According to DFT (r2SCAN), AgNb8Mo3O30(O2) (space group No. 1) (remark: the magnetic order is undecided) has a net magnetization of 0.02 Bohr magnetons per atom.